Simulation summary

crystal & symmetry & functional & result \\
\hline
MgZr4(PO4)6 & Pc & r2SCAN & electric field gradient (EFG) Vzz at magnesium nuclei -2.56 ×10²¹ V/m²; EFG asymmetry parameter η at the Mg site 0.12; Mg quadrupolar coupling constant CQ (absolute value) 12.3 MHz; highest ν_NQR(Mg) 3.68 MHz \\
SrBi2PtO6 & R3, no. 146 & r2SCAN & electric field gradient (EFG) Vzz at strontium nuclei 5.38 ×10²¹ V/m²; EFG asymmetry parameter η at the Sr site 0.00; Sr quadrupolar coupling constant CQ (absolute value) 39.7 MHz; highest ν_NQR(Sr) 6.61 MHz \\
YbPtAs & P63/mmc & r2SCAN & electric field gradient (EFG) Vzz at arsenic nuclei -9.23 ×10²¹ V/m²; EFG asymmetry parameter η at the As site 0.01; As quadrupolar coupling constant CQ (absolute value) 69.4 MHz; highest ν_NQR(As) 34.7 MHz \\
TlAuPaTe4 & P21/m, no. 11 & r²SCAN+rVV10 & electric field gradient (EFG) Vzz at thallium nuclei 9.12 ×10²¹ V/m²; EFG asymmetry parameter η at the Tl site 0.38 \\
Ti2Mn3Ga & P63/mmc, no. 194 & r2SCAN & electric field gradient (EFG) Vzz at titanium nuclei 1.26 ×10²¹ V/m²; EFG asymmetry parameter η at the Ti site 0.36; Ti quadrupolar coupling constant CQ (absolute value) 7.50 MHz; highest ν_NQR(Ti) 1.59 MHz; electric field gradient (EFG) Vzz at manganese nuclei 3.16 ×10²¹ V/m²; EFG asymmetry parameter η at the Mn site 0.65 \\
Zr2TaFe & P4mm, no. 99 & r2SCAN & electric field gradient (EFG) Vzz at tantalum nuclei 14.7 ×10²¹ V/m²; EFG asymmetry parameter η at the Ta site 0.00; Ta quadrupolar coupling constant CQ (absolute value) 1127 MHz; highest ν_NQR(Ta) 241 MHz; electric field gradient (EFG) Vzz at iron nuclei -1.09 ×10²¹ V/m²; EFG asymmetry parameter η at the Fe site 0.00 \\
C18H15N3O & P-1, no. 2 & r²SCAN+rVV10 & electric field gradient (EFG) Vzz at oxygen nuclei -14.7 ×10²¹ V/m²; EFG asymmetry parameter η at the O site 0.22; O quadrupolar coupling constant CQ (absolute value) 9.12 MHz; highest ν_NQR(O) 2.71 MHz \\
LaIrPdSi2 & I-4m2, no. 119 & r2SCAN & electric field gradient (EFG) Vzz at lanthanum nuclei -3.96 ×10²¹ V/m²; EFG asymmetry parameter η at the La site 0.00; La quadrupolar coupling constant CQ (absolute value) 19.7 MHz; highest ν_NQR(La) 4.23 MHz; electric field gradient (EFG) Vzz at palladium nuclei 1.77 ×10²¹ V/m²; EFG asymmetry parameter η at the Pd site 0.00 \\
La5CuS8 & I-4 & r2SCAN & electric field gradient (EFG) Vzz at copper nuclei 3.78 ×10²¹ V/m²; EFG asymmetry parameter η at the Cu site 0.00; Cu quadrupolar coupling constant CQ (absolute value) 20.1 MHz; highest ν_NQR(Cu) 10.0 MHz \\
Ca(OH)F & Pmn21, no. 31 & r2SCAN & electric field gradient (EFG) Vzz at calcium nuclei 1.64 ×10²¹ V/m²; EFG asymmetry parameter η at the Ca site 0.84; Ca quadrupolar coupling constant CQ (absolute value) 1.61 MHz; highest ν_NQR(Ca) 0.319 MHz; electric field gradient (EFG) Vzz at oxygen nuclei 12.2 ×10²¹ V/m²; EFG asymmetry parameter η at the O site 0.00 \\
Tl3I2Cl & C2/c, no. 15 & r²SCAN+rVV10 & electric field gradient (EFG) Vzz at iodine nuclei 2.09 ×10²¹ V/m²; EFG asymmetry parameter η at the I site 0.68; I quadrupolar coupling constant CQ (absolute value) 34.8 MHz; highest ν_NQR(I) 9.70 MHz; electric field gradient (EFG) Vzz at chlorine nuclei -1.50 ×10²¹ V/m²; EFG asymmetry parameter η at the Cl site 0.38 \\
Cs2BeO2 & C2/m, no. 12 & r2SCAN & electric field gradient (EFG) Vzz at beryllium nuclei 1.17 ×10²¹ V/m²; EFG asymmetry parameter η at the Be site 0.48; Be quadrupolar coupling constant CQ (absolute value) 1.50 MHz; highest ν_NQR(Be) 0.778 MHz \\
Ba3SrRe2N6 & P-3m1, no. 164 & r2SCAN & electric field gradient (EFG) Vzz at strontium nuclei -9.26 ×10²¹ V/m²; EFG asymmetry parameter η at the Sr site 0.00; Sr quadrupolar coupling constant CQ (absolute value) 68.3 MHz; highest ν_NQR(Sr) 11.4 MHz; electric field gradient (EFG) Vzz at rhenium nuclei 67.9 ×10²¹ V/m²; EFG asymmetry parameter η at the Re site 0.00 \\
Fe2RhPt5 & Pbam, no. 55 & r2SCAN & electric field gradient (EFG) Vzz at iron nuclei 0.69 ×10²¹ V/m²; EFG asymmetry parameter η at the Fe site 0.47; electric field gradient (EFG) Vzz at rhodium nuclei -2.18 ×10²¹ V/m²; EFG asymmetry parameter η at the Rh site 0.07 \\
NbW4Cr & P4/mmm, no. 123 & r2SCAN & electric field gradient (EFG) Vzz at niobium nuclei 3.30 ×10²¹ V/m²; EFG asymmetry parameter η at the Nb site 0.00; Nb quadrupolar coupling constant CQ (absolute value) 25.5 MHz; highest ν_NQR(Nb) 4.26 MHz; electric field gradient (EFG) Vzz at chromium nuclei -1.63 ×10²¹ V/m²; EFG asymmetry parameter η at the Cr site 0.00 \\
KTlHfCl6 & P-31c, no. 163 & r²SCAN+rVV10 & electric field gradient (EFG) Vzz at potassium nuclei 1.06 ×10²¹ V/m²; EFG asymmetry parameter η at the K site 0.00; K quadrupolar coupling constant CQ (absolute value) 1.54 MHz; highest ν_NQR(K) 0.772 MHz; electric field gradient (EFG) Vzz at thallium nuclei 4.98 ×10²¹ V/m²; EFG asymmetry parameter η at the Tl site 0.00 \\